Calculated properties

We ran r2SCAN meta-GGA on F on N's site next to P on N's site in wurtzite GaN (P63mc) (charge +2) (remark: such values missed their lab check, which had only other elements) and found that its initial-state Ga 2p core-level shift ΔE_B with respect to the perfect crystal for the atom at 1.5 Å from the defect centre is 1.66 eV, its initial-state Ga 2p core-level shift ΔE_B with respect to the perfect crystal for the atom at 2.4 Å from the defect centre is 0.94 eV, its initial-state Ga 2p BE shift vs. the perfect crystal (avg. of 2 atoms, 2.7 Å from defect center) is 1.56 eV, its initial-state Ga 2p BE shift vs. the perfect crystal (avg. of 2 atoms, 3.4 Å from defect center) is 0.72 eV and its initial-state Ga 2p core-level shift ΔE_B with respect to the perfect crystal for the atom at 3.6 Å from the defect centre is 1.46 eV.